First-principles data

Mo(C6H6)2 adsorbed on a full inhibitor layer of butanethiol (bound by BuSH → C4H9S* + ½ H2; 6.1 per nm²) on bare W(110) (1.48 nm² cell) was studied in r2SCAN+rVV10, where its smallest adsorbate–inhibitor H–H separation equals 2.27 Å, its vertical distance of the precursor's Mo above the undisturbed layer's highest heavy atom equals 3.6 Å and its Q_Bader(adsorbate) equals 0.01 e. Within r2SCAN+rVV10, (tert-butylimido)tris(dimethylamido)tantalum adsorbed on a full inhibitor layer of aniline (bound by aniline → C6H6N* + ½ H2; 5.4 per nm²) on bare (111) face of copper (lateral cell area: 1.48 nm²) is found to have a smallest adsorbate–inhibitor H–H separation of 2.14 Å, a vertical distance of the precursor's Ta above the undisturbed layer's highest heavy atom of 4.1 Å and a Q_Bader(adsorbate) of 0.01 e. Within r2SCAN+rVV10, bis(ethylcyclopentadienyl)ruthenium adsorbed on a full inhibitor layer of (tert-butyl)(dimethylamino)dimethylsilane (bound by SiMe2(tBu)(NMe2) → SiC8H20N* + ½ H2; 1.9 per nm²) on bare Ru(0001) (1.57 nm² cell) is found to have a smallest adsorbate–inhibitor H–H separation of 2.04 Å, a vertical distance of the precursor's Ru above the undisturbed layer's highest heavy atom of 1.0 Å and a Q_Bader(adsorbate) of 0.00 e. Tetrakis(dimethylamido)molybdenum adsorbed on a full inhibitor layer of bis(dimethylamino)dimethylsilane (bound by SiMe2(NMe2)2 + H* → SiC4H12N* + C2H7N; 2.1 per nm²), less one molecule per cell, on amorphous SiO2 with 4.1×10¹⁴ OH/cm² (lateral cell area: 1.45 nm²) was studied in r2SCAN+rVV10 (remark: one patch of a glass that a learned potential made; the reference layer relaxed to a lower form; the slab has a lower form), where its smallest adsorbate–inhibitor H–H separation equals 2.18 Å, its vertical distance of the precursor's Mo above the undisturbed layer's highest heavy atom equals 1.3 Å and its Q_Bader(adsorbate) equals 0.01 e. Within r2SCAN+rVV10, bis(ethylcyclopentadienyl)ruthenium adsorbed on a full inhibitor layer of diethyl disulfide (bound by Et2S2 → 2 C2H5S*; 2.8 per nm²) on clean TiN (100) facet (lateral cell area: 1.78 nm²) (remark: its electronic state is in doubt) is found to have a smallest adsorbate–inhibitor H–H separation of 2.28 Å, a vertical distance of the precursor's Ru above the undisturbed layer's highest heavy atom of 2.9 Å and a Q_Bader(adsorbate) of 0.01 e. Tetrakis(dimethylamido)hafnium adsorbed on a full inhibitor layer of (3-aminopropyl)triethoxysilane (bound by APTES + H* → SiC7H18NO2* + C2H6O; 1.7 per nm²) on amorphous HfO2 with 6.7×10¹⁴ OH/cm² (lateral cell area: 1.19 nm²) was studied in r2SCAN+rVV10 (remark: one patch of a glass that a learned potential made), where its smallest adsorbate–inhibitor H–H separation equals 2.12 Å, its vertical distance of the precursor's Hf above the undisturbed layer's highest heavy atom equals 0.1 Å and its Q_Bader(adsorbate) equals 0.01 e.